First-principles data

orthorhombic LiBaPuSe₃ (space group Cmcm) by r2SCAN+rVV10 -> electron mass (along c) 5.8 m_e, electron mass (along b) 28 m_e, electron mass (along a) 29 m_e
Sr2ScOsO6 (space group P21/c) by r²SCAN -> electron mass (along b) 0.48 m_e, electron mass (along a) 0.53 m_e
rhombohedral K₄La₃PuO₈ (space group R3̄m) by r²SCAN -> electron mass (in the ab plane) 5.9 m_e, electron mass (along c) 29 m_e
triclinic Ca₄ZrTi₃Si₄O₂₀ (space group P1̄) by r²SCAN -> electron mass (at 3° from b) 0.77 m_e, electron mass (at 3° from the normal to the bc plane) 16 m_e